Calculations on CoRe₃LaB₄ (P1̄, no. 2) with r2SCAN yield a density of 11.68 g/cm³, an energy above competing phases of 43 meV/atom, a cohesive energy of 6.59 eV/atom and a states at Fermi level of 0.37 per eV per atom.